formula, space group, system, theory, remark, result
gas-phase reaction Mo(MeCp)(CO)(NO) + Si(OH)2(OSiH3)2 → MoH(OSi(OH)(OSiH3)2)(MeCp)(CO)(NO), -, second reactant: a molecular model of a geminal silanol; surface modeled: silica, transition-state theory with Eckart tunneling on ωB97M-V//ωB97X-D3(BJ), "not checked against measurements; overstated, as the saddle lies below the reactants", log10(k∞/cm³ molecule⁻¹ s⁻¹) at 100 °C -14.0; log10(k∞/cm³ molecule⁻¹ s⁻¹) at 200 °C -14.8; log10(k∞/cm³ molecule⁻¹ s⁻¹) at 300 °C -15.2; log10(k∞/cm³ molecule⁻¹ s⁻¹) at 400 °C -15.6
alpha-quartz SiO2, P3221, "Mg on Si's site next to N on O's site, charge +2, spin 1/2, about C1 symmetry, nucleus: Mg with 4 O at 1.82 to 2.14 Å, part of the defect, 2.88 Å from the atom with the most spin", DFT-HSE06, -, Voronoi spin population of the atom 0.004 electrons; s-orbital spin population in the atom's PAW sphere 0.001 electrons; integrated p spin density inside the atomic PAW sphere 0.001 electrons
"aqueous cleavage of the Sn-O bond of Sn(OH)3-OGa(OH)2(H2O) (a cluster model of an oxide of In, Ga, Zn or Sn, such as IGZO or ITO) by HCl", -, "3 extra explicit H2O, [preassociated etchant] = 1 M, via initial coordination of the entering group to the metal", r2SCAN-D4/SMD//B3LYP-D4, "this method missed its lab check; the change with temperature is unreliable; the metal has fewer neighbors than in many solids, so may react far more easily than its film; the metal may hold too few waters; ωB97M-V's barriers on metals are below measured ones; forms with a further bridge, which can be much lower, were left out", base-10 logarithm of the per-bond Eyring rate in s⁻¹ at 80 °C and a pre-associated etchant concentration of 1 mol L⁻¹ 5.7
H-covered Si(111), -, "reaction BH3(g) + H* → BH2* + H2(g) (exchange with a surface group; the two bonds swap partners) at a surface Si atom, 1.15 nm² cell", RPBE//r2SCAN+rVV10, not checked against measurements, E_ads before reaction (negative = bound) -0.43 eV; energy of reaction between isolated reactants and isolated products 0.15 eV
Al segregant at the N-terminated Ir(111)/TiN(111) coincidence interface, -, "1 solute per 1.02 nm², 16:13 surface unit cell match, twist angle 13.9°, TiN strain 0.8% and 0.8%", DFT-r2SCAN, "not checked against measurements; an idealized interface, with no sites tried inside the TiN", "solute free-surface segregation energy, Ir fracture surface vs bulk Ir substitutional site (negative if favourable) -0.62 eV"
amorphous indium zinc oxide with an atomic In:Zn ratio of 2:1, -, "In atom (bonded to 5 O and 1 H; to 5 O without the defect; 2.09 Å from the defect) at interstitial H (charge -1; as H on metal; nearest metals In at 1.9 Å, In at 2.1 Å, In at 3.6 Å, In at 3.7 Å and In at 3.8 Å)", HSE06 on r2SCAN geometries, "such values missed their lab check, which had only other elements; a learned potential made the glass; usually not the lowest form at this charge", ¹¹⁵In C_Q -147 MHz
wurtzite AlN, No. 186, "point defect O(N), charge state -1, O relaxed off-center", DFT-PBEsol, -, on-site IFC of O (softest axis) 5.5 eV/Å²; O self-force constant in the principal direction of intermediate stiffness 17.4 eV/Å²; maximum principal value of the onsite force-constant tensor Φii of the oxygen atom 27.3 eV/Å²
a-InGaZnO (In:Ga:Zn = 4:2:3), -, "O atom (neighbours Ga at 1.83 Å (which has 3 O), In at 2.11 Å (6 O), In at 2.14 Å (4 O); 2.7 Å from the defect) at an O vacancy holding one H (charge 0; as H on metal; the missing O was bonded to 1 In, 1 Ga and 2 Zn; nearest metals In at 1.7 Å, In at 2.2 Å, In at 2.3 Å, Zn at 2.9 Å and Ga at 3.4 Å)", LAK on r2SCAN geometries, not checked against measurements; a learned potential made the glass; this form is never the stable one in HSE06, A_iso(¹⁷O) -35.6 MHz; smallest-magnitude principal component of the oxygen-17 hyperfine interaction -28.1 MHz; intermediate-magnitude principal component of the oxygen-17 hyperfine interaction -28.3 MHz; ¹⁷O hyperfine principal value (largest in magnitude) -50.3 MHz
"Mg and Si co-doped wurtzite AlN (16.7% and 16.7% of cation sites, respectively)", -, "(0001) growth plane, +1% biaxial strain, disorder represented by a single quasi-random Al32Mg8Si8N48 supercell", r2SCAN+rVV10, not checked against measurements, unit-cell parameter a 3.147 angstrom; unit-cell dimension along the c axis 4.952 angstrom
gaseous tris(dimethylamido)bismuth (Bi(NMe2)3), -, "C atom (bonded to 3 H and N; one of 6 alike), isolated-molecule calculation", r2SCAN ΔSCF on r2SCAN+rVV10 geometries, "its lab check passed, but lacked some of these elements", "C 1s binding energy (referenced to the vacuum level, calibrated to one measured line) 290.77 eV; C 1s BE shift from C with 4 bonded H neighbors in CH4 vapor -0.07 eV; C 1s initial-state shift vs. C bound to 4 H in CH4(g) 0.85 eV; core-hole screening part of the C 1s CLS relative to C coordinated to 4 H in an isolated CH4 molecule -0.92 eV"
the reaction Cu(dmap)* + H* → Cu* + Hdmap* on Cu(111), -, "Hdmap: 1-dimethylamino-2-propanol, dmap: 1-dimethylamino-2-propoxide", optB88-vdW//rev-vdW-DF2, this method puts whole depositions too far uphill, ΔrE for separately adsorbed species 0.53 eV
CH3C(CH2)CH2 adsorbed on Al-terminated RuAl(100) precovered with 1.9 tmm per nm², -, "1.07 nm² cell, tmm: trimethylenemethane", rev-vdW-DF2, -, "net atoms-in-molecules (AIM) charge of the adsorbate -0.84 e; work function change upon adsorption, ΔΦ -0.17 eV; highest harmonic vibrational frequency of the adsorbate 3092 cm^-1"
"wz-Zn0.67Mg0.33O with Ti and compensating vacancies on 2.08% and 2.08% of the cation lattice sites, respectively", -, "unstressed, disorder represented by a single Zn30Mg16TiO48 quasirandom cell", r2SCAN+rVV10, not checked against measurements, piezoelectrically stiffened longitudinal sound velocity along the c axis 6.48 km s⁻¹
wurtzite GaN with 25% Sb on the cation sublattice, -, "stress-free, one Ga36Sb12N48 SQS, most favourable unconstrained ferroelectric reversal path identified in a cell of 48 f.u.", HSE06 on r2SCAN+rVV10 geometries, the saddle is unconfirmed, theoretical electronic band gap (at the transition state) 1.18 eV
"adsorbed HCN on hydroxylated alpha-Al2O3(0001), 15.3 bridging OH/nm²", -, "molecular adsorption, coverage 0.73 nm⁻²", ωB97M-V//r2SCAN+rVV10, not checked against measurements, Ead (negative values indicate attraction to the surface) -0.41 eV
F-decorated O vacancy near the interface of amorphous HfO2 on amorphous In3GaZn2O8, -, 1.2 Å into the a-In3GaZn2O8 from interface 1, DFT-r2SCAN, one site in one model; the defect moves or rebonds away from this site; a lower structure may be missing; not checked against measurements, "energy change on passivation, atoms exchanged with F2 molecules, Fermi level at midgap of amorphous In3GaZn2O8 (negative if exothermic) -3.37 eV; reaction energy for passivating the defect with HF and liberating 1/2 H2, Fermi level at the middle of the amorphous In3GaZn2O8 band gap (exothermic negative) -0.55 eV"